Computed values

When Co1 Ni2 Si8 W1 in P4mm is calculated with PW91, the DOS near E_F (about ±0.4 eV) is 0.298 states/eV per atom.
When Co3 N4 in Fd-3m (using the Co3O4 cell parameters) is calculated with DFT (LDA) (remark: doubtful), the DOS near E_F (about ±0.4 eV) is 0.826 states/eV per atom.
When TiNb5W2C4 in Pm (+0.8% uniaxial strain along [001]) is calculated with DFT-PBE, the DOS near E_F (about ±0.4 eV) is 0.431 states/eV per atom.
We ran DFT-PBEsol on Co6 Ge6 Ti1 in P6/mmm ((0001) biaxial strain, ε = -4.5%) and found that its DOS near E_F (about ±0.4 eV) is 0.788 states/eV per atom and its mean in-plane normal stress in the tension-positive convention is -21.08 GPa.